DFT-LDA gives CdLiCsSe2 (space group I-4m2) a hole mass (harmonic mean over directions) of 0.474 m_e.
vdW-DF predicts that GaYN2 (space group P3m1) (remark: doubtful) has a hole mass (harmonic mean over directions) of 1.676 m_e.
GGA-PBEsol predicts that Li2HCl (space group R-3m) has a hole mass (harmonic mean over directions) of 0.740 m_e, a shear modulus (Hill average) of 22.20 GPa, a Young's modulus (Hill average) of 54.75 GPa, an elastic constant C11 of 69.11 GPa and an elastic constant C12 of 26.12 GPa.
PBEsol+U predicts that Zn2TlCsSb2 (space group P-3m1) has a hole mass (harmonic mean over directions) of 0.323 m_e.
GGA-PBEsol gives Sn2Pt2NbSc (space group Pmn2_1) a hole mass (harmonic mean over directions) of 0.861 m_e, a shear modulus (Hill average) of 64.17 GPa, a Young's modulus (Hill average) of 167.8 GPa, a Poisson's ratio (Hill average) of 0.307 and a longitudinal speed of sound in a polycrystal of 4.720 km/s.
TASK predicts that SrBe2PAs (space group I4mm) has a hole mass (harmonic mean over directions) of 0.295 m_e.
r²SCAN gives Sc2SbAsO8 (space group P-1) a hole mass (harmonic mean over directions) of 1.996 m_e, a median energy of the optical transitions of 8.980 eV and an energy of mixing from ScSbO4 and ScAsO4 in the P21/c structure of 7.712 meV/atom.
HSE predicts that Al6As5N (space group P31m) has a hole mass (harmonic mean over directions) of 0.325 m_e and a median energy of the optical transitions of 5.254 eV.